With DD-RSH-CAM, we obtain for Gd on Si's site in 3C-SiC [F-43m] (remark: this charge state isn't settled) a nearest-neighbour Gd–C distance, charge state +2 of 2.26 Å, an off-center displacement of Gd (charge state +2) of 0.22 Å, a nearest-neighbour Gd–C distance, charge state +1 of 2.24 Å, an off-center displacement of Gd (charge state +1) of 0.24 Å, a nearest-neighbour Gd–C distance, charge state 0 of 2.23 Å and an off-center displacement of Gd (charge state 0) of 0.19 Å.